r²SCAN run on Sc2HfNiIr2Al3 (Amm2), 193Ir Mössbauer spectrum finished: isomer shift at Ir nuclei with respect to a metallic Ir absorber = 2.01 mm/s
r²SCAN run on Sr2PdSn8 (P4/mmm, #123) finished: ħω_p = 3.89 eV, Fermi velocity vF (rms) = 6.34 ×10⁵ m/s, ρλ = 22.8 ×10⁻¹⁶ Ω m², ωp,min = 3.82 eV, largest principal value of ωp = 4.03 eV, resistivity × MFP along the best axis = 21.0 ×10⁻¹⁶ Ω m²
r²SCAN run on Na4Al3Si3O12 (P-43n, #218) finished: number of interstitial electrons per formula unit = 0.60
r2SCAN+rVV10 run on CaCdCl4 (P2/m) finished: CBM effective mass = 0.50 m_0
r²SCAN run on Li5TaO5 (C2/m, #12) finished: stiffness coefficient c46 = 10.1 GPa
r²SCAN run on Nb6RhIr (Pm-3, #200) finished: stiffness coefficient c11 = 428 GPa, stiffness coefficient c12 = 121 GPa, stiffness coefficient c44 = 78.0 GPa
r²SCAN run on La2Al3Si (Pmm2, #25) finished: shear modulus μ = 55.6 GPa, Young's modulus (Y) = 133 GPa, Poisson ratio (ν) = 0.19, ρ_calc = 4.39 g/cm³, bulk modulus = 69.8 GPa, AU = 0.30
r²SCAN run on CaLaAgAu (F-43m, #216) finished: density of states at the Fermi energy including spin-orbit interaction = 0.72 per eV per atom
r²SCAN run on Zr5Ge2As (I4/mcm) finished: ρλ along the worst axis = 42.2 ×10⁻¹⁶ Ω m²
r2SCAN+U run on CsK2PuF6 (R3) finished: energy separation between the spin-up and spin-down valence band maxima = 4.24 eV, opposite-spin conduction band edge above the CBM = 0.35 eV
r²SCAN run on Pr6Pd13Cd4 (Im-3m, #229) finished: unscreened free-carrier plasma energy ħω_p = 2.78 eV, lowest plasmon frequency = 10.75 eV, plasmonic FOM (−Re ε/Im ε) at 633 nm = 0.05, solar absorptance αs (opaque) = 44 %, visible light transmittance of a 10 nm film = 24 %, average interband ε₂ between 800 and 2500 nm = 35
r2SCAN+rVV10 run on Fr2RbBiCl6 (P21/c, #14) finished: Vzz(Fr) = 6.80 ×10²¹ V/m², quadrupole asymmetry parameter for francium = 0.92, Vzz(Rb) = -1.08 ×10²¹ V/m², quadrupole asymmetry parameter for rubidium = 0.78, size of the Rb NMR quadrupolar coupling CQ = 3.50 MHz, highest zero-field quadrupole resonance frequency of the Rb nuclei = 1.92 MHz
r²SCAN run on Zr2S3 (P-31c) finished: position of the reflectivity dip = 560 nm, dip reflectivity R_dip = 15 %
r2SCAN+U+rVV10 shifted to the HSE06 gap run on MnGa2Br6Cl2 (C2/m, #12) finished: refractive index in the long-wavelength limit = 1.85, high-frequency dielectric constant ε∞ = 3.41, n(589 nm) = 1.89, zero-frequency electronic birefringence Δn(0) = 0.064, double refraction for 589 nm light = 0.070, Abbe no. = 29
r²SCAN run on AgCu3Se2 (C2/m) finished: closest Cu–Se contact distance = 2.35 Å, closest Ag–Cu contact distance = 2.73 Å
r²SCAN run on Zr6P5 (C2/m, #12) finished: atomic volume = 19.7 Å³ per atom
r²SCAN run on Sr2FeCuSn4 (Amm2, #38) finished: closest Cu–Sn contact distance = 2.56 Å, closest Fe–Sn contact distance = 2.60 Å, closest Sr–Sn contact distance = 3.47 Å, closest Sr–Cu contact distance = 3.50 Å
r2SCAN+U run on MgZnCoF6 (P-31c, #163) finished: size of the Zn NMR quadrupolar coupling CQ = 3.56 MHz, highest zero-field quadrupole resonance frequency of the Zn nuclei = 1.07 MHz, Vzz(Co) = 9.89 ×10²¹ V/m², quadrupole asymmetry parameter for cobalt = 0.00, size of the Co NMR quadrupolar coupling CQ = 100 MHz, highest zero-field quadrupole resonance frequency of the Co nuclei = 21.5 MHz
r2SCAN+rVV10 run on C2HK5N4 (P4/ncc, #130) finished: stiffness coefficient c11 = 54.3 GPa, stiffness coefficient c12 = 17.3 GPa, stiffness coefficient c13 = 17.8 GPa, stiffness coefficient c33 = 56.4 GPa, stiffness coefficient c44 = 10.6 GPa, stiffness coefficient c66 = 15.7 GPa
r2SCAN shifted to the HSE06 gap run on CsC2N7O6 (P-1) finished: refractive index in the long-wavelength limit = 1.68, high-frequency dielectric constant ε∞ = 2.82, n(589 nm) = 1.71, zero-frequency electronic birefringence Δn(0) = 0.130, double refraction for 589 nm light = 0.145, Abbe no. = 27
r²SCAN run on LaTiIr2Al (I-4m2) finished: R at λ = 450 nm = 52 %, R at λ = 550 nm = 50 %, R at λ = 633 nm = 47 %, R at λ = 650 nm = 48 %
r²SCAN run on La12Co5Bi (Immm, #71) finished: magnetization M = 0.01 μB per atom
r²SCAN run on Zr2BiSb2 (P4/mbm, #127) finished: real part of the dielectric function at 633 nm = 4.4, imaginary part of the dielectric function at 633 nm = 20
r2SCAN+U+rVV10 run on FeTa2F12 (P-1, #2) finished: stiffness coefficient c45 = 0.3 GPa, stiffness coefficient c46 = 0.5 GPa, stiffness coefficient c56 = -5.2 GPa